monoclinic HfO2 (P21/c), interstitial Na | DFT-HSE06 | distance from the Na atom to its nearest neighbour, O (charge +1) 2.03 Å | distance from the Na atom to its nearest neighbour, O (charge 0) 2.04 Å
tetragonal perovskite barium titanate, Na-for-Ti substitution (Na(Ti)) | DFT-HSE06 (remark: the perfect host is probably unstable at 0 K) | distance from the Na atom to its nearest neighbour, O (charge +1) 2.07 Å | displacement of the Na atom from the lattice site (charge +1) 0.44 Å | distance from the Na atom to its nearest neighbour, O (charge 0) 2.06 Å | displacement of the Na atom from the lattice site (charge 0) 0.45 Å | distance from the Na atom to its nearest neighbour, O (charge -3) 2.19 Å | displacement of the Na atom from the lattice site (charge -3) 0.11 Å